| crystal | symmetry | theory | magnetic moment per atom [Bohr magnetons per atom] |
|---|---|---|---|
| Ga4Pb2SiO10 | Fdd2 | r²SCAN | 0.00 |
| MoB2S4 | R-3m | r²SCAN+rVV10 | 0.00 |
| ZnLi4P2 | I212121 | r²SCAN+rVV10 | 0.00 |
| IrAlSr2O6 | Fm-3m | r²SCAN | 0.00 |
| Pd5TlTe2 | I4/mmm | r²SCAN+rVV10 | 0.00 |
| ZnSc3B5 | Cmcm | GGA-PBEsol | 0.00 |
| YAuPb | F-43m | r²SCAN+rVV10 | 0.00 |
| La2Ga3AlN6 | P1 | GGA-PBEsol | 0.00 |
| Sc2MoN4 | Fd-3m | r²SCAN | 0.00 |
| Sc2SbTe | P4/mmm | r²SCAN+rVV10 | 0.00 |
| Nb3Ta2Cs5O10F10 | I4/m | r²SCAN | 0.00 |
| Bi3O3S | P-31m | r²SCAN | 0.00 |
| GaMgLi2 | F-43m | GGA-PBEsol | 0.00 |
| Ta5Ti3Bi3Ca5O28 | P1 | r²SCAN | 0.00 |
| Ag3GaAl5 | P3m1 | revTPSS | 0.00 |
| Ag2Ba | P6/mmm | r²SCAN | 0.00 |
| SiO2 | I-4 | r²SCAN | 0.00 |
| V2HfMgN4 | P-3m1 | r²SCAN | 0.00 |
| AlLuO3 | Ia-3 | r²SCAN | 0.00 |
| GaSbB2O6 | R-3 | rev-vdW-DF2 | 0.00 |
| GaTaOs2 | Fm-3m | r²SCAN+rVV10 | 0.00 |
| Ti3Bi2Lu2O12 | P21/c | r²SCAN+U | 0.00 |
| CsInO2 | Pna21 | r²SCAN+rVV10 | 0.00 |
| Al4Ga4Fe17V7 | I4mm | r²SCAN | 0.00 |